Computed values

[PBEsol] TiMoAl4 [C2/m], (001) facet, film thickness 18.1 Å: surface energy = 1.86 J/m^2
[PBE] dhcp Al [P63/mmc], (10-10) surface, 9.9 Å film: surface energy = 0.86 J/m^2; vs experimental value: Al (Fm-3m): mean surface energy 0.98 J/m²
[PBEsol] TiIrSi2 [Pmn2_1], (100) facet, film thickness 5.9 Å: surface energy = 1.65 J/m^2
[SevenNet-0 (machine-learned potential)] TaNbN2 [Imm2], (100) facet, film thickness 8.7 Å: surface energy = 2.38 J/m^2